Computed values

According to r²SCAN+rVV10, Ca$_2$Mg$_3$InZn$_4$ (space group C222, orthorhombic) (remark: doubtful: it includes the strain energy of another functional's geometry) has an energy of mixing from CaMg2Zn2 and CaIn2Zn2 in the I4/mmm structure of -16.94 meV/atom.